r2SCAN + transition-state theory with a kT/h prefactor gives a near-interface Si dangling bond with one Ge and two Si back-bonds under HfO2/SiO2 on Si-strained Si0.75Ge0.25(001) (0.4 Å into the Si0.75Ge0.25 from interface 1, the upper (001) face of Si0.75Ge0.25 against SiO2, total charge 0, reaction: Si-H + H2O → Si-OH + H2) (remark: one path at one site in one model; more than one step, with one saddle converged; the products have a lower arrangement; not checked against measurements) a log10 of the zero-point-corrected reverse rate per second (at 125 °C) of -5.2 and a log10 of the zero-point-corrected reverse rate per second (at 400 °C) of 2.4.

HSE06 + transition-state theory with a kT/h prefactor predicts that a regular O atom near the interface of SiO2 on Si(110) (0.7 Å into the amorphous SiO2 from interface 1, total charge +1, reaction: H in a bond of the channel → H on the interface's O) (remark: one path at one site in one model; not checked against measurements) has a log10 of the zero-point-corrected reverse rate per second (at 125 °C) of -3.6 and a log10 of the zero-point-corrected reverse rate per second (at 400 °C) of 3.4.

HISS + transition-state theory with a kT/h prefactor gives an O vacancy near the interface of orthorhombic HfO2(100) on amorphous SiO2 (5.0 Å into the amorphous SiO2 from interface 1, total charge +1, reaction: Si-H-Si → Si-Si + H on a nearby anion) (remark: one path at one site in one model; the end differs between HSE06 and r2SCAN; not checked against measurements) a log10 of the zero-point-corrected reverse rate per second (at 125 °C) of 7.0 and a log10 of the zero-point-corrected reverse rate per second (at 400 °C) of 9.7.

r2SCAN + transition-state theory with a kT/h prefactor gives a regular N atom near the interface of nitrided SiO2 on the polar faces of 4H-SiC (1.0 Å into the 4H-SiC from interface 2, the C face, (000-1), of 4H-SiC against nitrided SiO2, total charge +1, reaction: H in a bond of the channel → H on the interface's N) (remark: one path at one site in one model; not checked against measurements) a log10 of the zero-point-corrected reverse rate per second (at 125 °C) of 5.4 and a log10 of the zero-point-corrected reverse rate per second (at 400 °C) of 8.7.

HISS + transition-state theory with a kT/h prefactor predicts that V_O defect in the interface region of a-HfO2 on a-Al2O3 (0.1 Å into the amorphous Al2O3 from interface 1, total charge +2, reaction: H in the O vacancy + H on a nearby anion → the vacancy + H2) (remark: one path at one site in one model; the vacancy has moved by the end; not checked against measurements) has a log10 of the zero-point-corrected reverse rate per second (at 125 °C) of -4.9 and a log10 of the zero-point-corrected reverse rate per second (at 400 °C) of 2.6.

HISS + transition-state theory with a kT/h prefactor predicts that a Ge dangling bond (backed by two Ge and one Si) near the interface of SiO2 on relaxed Si0.25Ge0.75(001) (0.5 Å into the Si0.25Ge0.75 from interface 2, total charge 0, reaction: Ge-H + HF → Ge-F + H2) (remark: one path at one site in one model; the products have a lower arrangement; not checked against measurements) has a log10 of the zero-point-corrected reverse rate per second (at 125 °C) of -1.9 and a log10 of the zero-point-corrected reverse rate per second (at 400 °C) of 4.4.

HSE06 + transition-state theory with a kT/h prefactor predicts that an In dangling bond (backed by two As and two O) near the interface of Al2O3 on In-terminated InAs(001) (1.0 Å into the InAs from interface 1, the upper cation-terminated (001) face of InAs against Al2O3, total charge 0, reaction: In• + NH3 → In-NH2 + H) (remark: one path at one site in one model; the released atom ends up bonded, not free; an end point may not be fully relaxed; may include a change elsewhere in the stack; not checked against measurements) has a log10 of the zero-point-corrected reverse rate per second (at 125 °C) of 0.9 and a log10 of the zero-point-corrected reverse rate per second (at 400 °C) of 6.0.

HISS + transition-state theory with a kT/h prefactor predicts that O-vacancy defect near the interface between Al2SiO5 and GaN(0001) (2.4 Å into the amorphous Al2SiO5 from interface 1, the Ga face, (0001), of GaN against Al2SiO5, total charge 0, reaction: Si-Si + H2 → Si-H + H-Si) (remark: one path at one site in one model; not checked against measurements) has a log10 of the zero-point-corrected reverse rate per second (at 125 °C) of -23.6 and a log10 of the zero-point-corrected reverse rate per second (at 400 °C) of -8.4.

HISS + transition-state theory with a kT/h prefactor predicts that an O vacancy near the interface of GeO2 on Ge(001) (model 2) (1.5 Å into the Ge from interface 1, total charge 0, reaction: Ge-Ge + H2 → Ge-H + H-Ge) (remark: one path at one site in one model; the products have a lower arrangement; not checked against measurements) has a log10 of the zero-point-corrected reverse rate per second (at 125 °C) of -5.2 and a log10 of the zero-point-corrected reverse rate per second (at 400 °C) of 2.4.